Calculations on Mn₆O₇F₅ in Cm, no. 8 with r²SCAN+U (remark: without LO-TO splitting) yield a highest zone-center phonon of 751 cm-1.
With DFT-r2SCAN, we obtain for Sr₇CaRh₂O₁₂ in R32, no. 155 (remark: may be too low, without LO-TO splitting) a highest phonon frequency of 583 cm-1.
With r²SCAN with spin–orbit coupling, we obtain for p-type carriers in rock-salt aluminum nitride a highest power factor over relaxation time (300 K) of 23 ×10¹⁰ W/(m K² s), a highest power factor over relaxation time (600 K) of 63 ×10¹⁰ W/(m K² s) and a highest power factor over relaxation time (900 K) of 100 ×10¹⁰ W/(m K² s).
With r²SCAN with spin–orbit coupling, we obtain for p-type carriers in SrLa₃MgAlO₈ in Amm2, no. 38 a Seebeck coefficient at 300 K (doping 1e+18 per cm³) of 701 μV/K, a Seebeck coefficient at 300 K (doping 1e+19 per cm³) of 502 μV/K, a Seebeck coefficient at 300 K (doping 1e+20 per cm³) of 305 μV/K and a Seebeck coefficient at 300 K (doping 1e+21 per cm³) of 118 μV/K.
Calculations on BiCu₃S₄ in I-42m, no. 121 (temperature: 300 K) with DFT-r2SCAN (remark: metallic, and in good metals electrons carry most of the heat; the lattice part leaves out scattering by electrons, so may be too high) yield a lattice thermal conductivity of 2.8 W/(m K), an isotopically pure lattice thermal conductivity of 2.8 W/(m K), a lattice thermal conductivity in 100 nm grains of 1.8 W/(m K), a lattice thermal diffusivity of 1.4 mm²/s, an isochoric heat capacity of 1.91 MJ/(m³ K) and a heat capacity weighted anharmonic linewidth percent of frequency of 2.6.
Calculations on Sr₆Ni₅O₁₅ in R32, no. 155 (temperature: 300 K) with r²SCAN+U yield a cubic forces at classical thermal displacements percent of harmonic of 14, a four phonon percent of heat carrying phonons scattering of 12 and a tunnelling percent of conductivity of 25.
With HSE06 with spin–orbit coupling, we obtain for n-type carriers in Ta₂Pt₃S₈ in Pbam, no. 55 a highest power factor over relaxation time (300 K) of 12 ×10¹⁰ W/(m K² s), a highest power factor over relaxation time (600 K) of 24 ×10¹⁰ W/(m K² s) and a highest power factor over relaxation time (900 K) of 32 ×10¹⁰ W/(m K² s).
With r²SCAN+rVV10, we obtain for Pr₂BC in C2/m, no. 12 (remark: 4f levels left out) a computed band gap of 0.00 eV.